Simulation summary

[PET-OMAD-S (machine-learned potential)] AlGa4In3N8 (space group Pm): E_form = -0.44 eV atom⁻¹
[SevenNet-0 (machine-learned potential)] CrW2V5 (space group I4/mmm): E_form = -0.19 eV atom⁻¹
[DFT (PBEsol)] HgPdV2S4 (space group P312): E_form = -0.80 eV atom⁻¹
[hybrid DFT (HSE06)] Cu2BaO3 (space group Cmmm) (remark: doubtful: it includes the strain energy of another functional's geometry): E_form = -1.25 eV atom⁻¹
[BEEF-vdW] Zn6CdS7 (space group R3m) (remark: doubtful: it includes the strain energy of another functional's geometry): E_form = -0.83 eV atom⁻¹
[PET-OMat-S (machine-learned potential)] Ir3Ni3Ge2Si2 (space group Cm): E_form = -0.30 eV atom⁻¹
[SevenNet-l3i5 (machine-learned potential)] Ga4CuMnSc2 (space group Amm2): E_form = -0.46 eV atom⁻¹
[DFT (PBEsol)] Be2ZnCd2SSe4 (space group Cm), P1 order with 50% unlike pairs: E_form = -0.65 eV atom⁻¹
[DFT (r2SCAN)] MnEr2BaO5 (space group Immm): E_form = -3.14 eV atom⁻¹
[WC] MgBa2B2O6 (space group R-3m): E_form = -2.83 eV atom⁻¹
[PET-OMat-S (machine-learned potential)] MgTlSbBr6 (space group P-31c): E_form = -1.12 eV atom⁻¹
[HSE06+D3(BJ)] ZrSSe (space group Pmn21): E_form = -1.70 eV atom⁻¹
[DFT (r2SCAN)] In2Cd2O5 (space group R3m): E_form = -1.51 eV atom⁻¹
[hybrid DFT (HSE06)] RuSrN3 (space group Cmcm) (remark: doubtful: it includes the strain energy of another functional's geometry): E_form = -0.13 eV atom⁻¹
[vdW-DF2] CuCoIrNb (space group F-43m) (remark: doubtful: it includes the strain energy of another functional's geometry): E_form = -0.09 eV atom⁻¹
[DFT (r2SCAN)] Cd2PbSiP4 (space group I-42m): E_form = -0.10 eV atom⁻¹
[DFT (PBEsol)] Zn2Ag2Ca3P4 (space group P-3m1): E_form = -0.72 eV atom⁻¹
[SCAN] As2SO2 (space group P1), P1 order with 44% unlike pairs (remark: doubtful: it includes the strain energy of another functional's geometry): E_form = -0.90 eV atom⁻¹
[hybrid DFT (HSE06)] Pd3Cu2AgIn2 (space group R3m): E_form = -0.42 eV atom⁻¹
[hybrid DFT (HSE06)] NiAg2Sr2O2Se2 (space group I4/mmm) (remark: doubtful: it includes the strain energy of another functional's geometry): E_form = -1.49 eV atom⁻¹
[vdW-DF2] La3BiSe2 (space group P-3m1): E_form = -1.68 eV atom⁻¹
[DFT (r2SCAN)] HMnOCl (space group Cmc21): E_form = -1.53 eV atom⁻¹
[DFT (LDA)] Pb3Cl4Br2 (space group P-3m1): E_form = -1.50 eV atom⁻¹
[optB86b-vdW] PtZr3 (space group Cmcm) (remark: doubtful: it includes the strain energy of another functional's geometry): E_form = -0.58 eV atom⁻¹